| Compound | Space group | Theory | E_surf [J/m^2] |
|---|---|---|---|
| (0001) trigonal BGa3Se6 surface | P31m | r²SCAN+rVV10 | 0.1 |